Compound & Space group & Functional & Result & expt. \\
\hline
MgTi2Pd3 & P4/mmm & r²SCAN & theoretical E_gap 0.00 eV & - \\
CuTaNbTe4 & Pm & r²SCAN & DOS(E_F) (with SOC) 0.42 per eV per atom & - \\
Zn4Ta2O9 (zinc tantalum oxide) & P-3c1 & r²SCAN & volume 10.9 Å3/atom & - \\
SnGd2At2 & P-3m1 & r²SCAN+rVV10 & hole effective mass in the ab plane 0.69 m₀; effective hole mass along the crystallographic c axis 8.4 m₀ & - \\
Ba8Au3Si43 (barium gold silicide) & R32 & r²SCAN & mean Bader basin volume V_Bader of Ba 25.8 Å^3; mean Bader basin volume V_Bader of Au 26.3 Å^3; mean Bader basin volume V_Bader of Si 19.6 Å^3 & - \\
Nb4Zn2C (niobium zinc carbide) & Fd-3m & r²SCAN & bare intraband plasma frequency ħω_p 2.12 eV; lowest bulk plasmon energy 19.51 eV; plasmonic figure of merit −ε′/ε″ at 633 nm 0.04; solar absorptance of an opaque sample 41 %; visible light transmittance of a 10 nm film 19 %; average interband dielectric loss factor ε″ over the 800–2500 nm band 43 & - \\
V-Fe-Ni compound V4FeNi5 & P4/mmm & r²SCAN & occupation n_3d per V atom 4.0; occupied V 3d band center relative to the Fermi level -1.95 eV; occupation n_3d per Fe atom 6.7; occupied Fe 3d band center relative to the Fermi level -2.98 eV; occupation n_3d per Ni atom 8.8; occupied Ni 3d band center relative to the Fermi level -2.47 eV & - \\
Ce4Rh4Si3 (cerium rhodium silicide) & C2/c & r²SCAN & total magnetic moment per atom 0.31 μB per atom & - \\
HfPdGe & P-62m & r²SCAN & Drude plasma frequency 1.62 eV; rms Fermi velocity ⟨v_F²⟩^(1/2) 2.75 ×10⁵ m/s; λ × ρ_0 62.4 ×10⁻¹⁶ Ω m²; ω_p,min 1.41 eV; largest principal plasma frequency 1.97 eV; figure of merit ρλ along the optimal transport axis 47.9 ×10⁻¹⁶ Ω m² & - \\
Mn-Pt-In compound MnPt6In & P4/mmm & r²SCAN & Drude plasma frequency 5.26 eV; rms Fermi velocity ⟨v_F²⟩^(1/2) 4.55 ×10⁵ m/s; λ × ρ_0 9.00 ×10⁻¹⁶ Ω m²; ω_p,min 5.07 eV; largest principal plasma frequency 5.35 eV; figure of merit ρλ along the optimal transport axis 8.80 ×10⁻¹⁶ Ω m² & - \\
U2ZrS5 & Pnma & r²SCAN & volume 21.2 Å3/atom & - \\
rock-salt CsH & Fm-3m & r²SCAN+rVV10 & bulk modulus B_0 10 GPa & bulk modulus = 8 GPa (NaCl structure) \\
AuNb4SiC2 & P-6m2 & r²SCAN & imaginary part of the interband dielectric function at 0.5 eV 46; imaginary part of the interband dielectric function at 0.75 eV 52; imaginary part of the interband dielectric function at 1 eV 51; imaginary part of the interband dielectric function at 1.25 eV 45; imaginary part of the interband dielectric function at 1.5 eV 29; imaginary part of the interband dielectric function at 2 eV 20 & - \\
RbVF4·2H2O & C2/c & r²SCAN+U & G-modulus 10.7 GPa; elastic modulus 28.2 GPa; Poisson coefficient 0.31; mass density 2.93 g/cm^3; bulk modulus −V(∂P/∂V) 23.2 GPa; A^U 0.75 & - \\
Mg-Pt-Sn compound MgPtSn2 & P2_1/m & r²SCAN & E_f -0.41 eV per atom & - \\
Ca-Y-Mg compound Ca2YMg5 & I4/mmm & r²SCAN & electric field gradient V_zz at Ca -0.56 ×10²¹ V/m²; calcium electric field gradient (EFG) asymmetry parameter 0.00; Ca quadrupolar coupling magnitude 0.549 MHz; frequency of the uppermost Ca NQR line 0.118 MHz; electric field gradient V_zz at Y -1.90 ×10²¹ V/m²; yttrium electric field gradient (EFG) asymmetry parameter 0.00 & - \\
Ti3Sm3O8Se2 & P2_1/m & r²SCAN+U & E_f -3.28 eV per atom & - \\
Ba2ScInO6 (barium scandium indium oxide) & Fm-3m & r²SCAN & E_f -2.53 eV per atom & - \\
Cu5Sn2S7 (copper tin sulfide) & C2 & r²SCAN & imaginary part of the interband dielectric function at 0.5 eV 14; imaginary part of the interband dielectric function at 0.75 eV 4.0; imaginary part of the interband dielectric function at 1 eV 1.4; imaginary part of the interband dielectric function at 1.25 eV 1.1; imaginary part of the interband dielectric function at 1.5 eV 4.8; imaginary part of the interband dielectric function at 2 eV 4.8 & - \\
NaTa2Si2O8(PO4) & Cc & r²SCAN & occupation n_5d per Ta atom 2.3; tantalum 5d band centre (filled states only, valence band top at zero) -4.26 eV; occupation n_3p per Si atom 0.8; silicon 3p band centre (filled states only, valence band top at zero) -4.17 eV; occupation n_3p per P atom 1.0; phosphorus 3p band centre (filled states only, valence band top at zero) -5.53 eV & - \\
CrSbO4 & I-4m2 & r²SCAN+U shifted to the HSE06 gap & refractive index at 589 nm (E ⊥ c) 2.06; refractive index for 589 nm light polarised parallel to the c-axis 2.05 & - \\
Eu2Os3B5 & C2 & r²SCAN & G-modulus 73.1 GPa; elastic modulus 191 GPa; Poisson coefficient 0.31; mass density 10.8 g/cm^3; bulk modulus −V(∂P/∂V) 158 GPa; A^U 1.8 & - \\
La-Rh-Pt compound La7RhPt4 & Cm & r²SCAN & bulk modulus B_0 58 GPa & - \\
Ir-In compound IrIn3 & Pnma & r²SCAN & elastic stiffness C11 136 GPa; elastic stiffness C12 85.2 GPa; elastic stiffness C13 87.6 GPa; elastic stiffness C22 197 GPa; elastic stiffness C23 80.0 GPa; elastic stiffness C33 137 GPa & - \\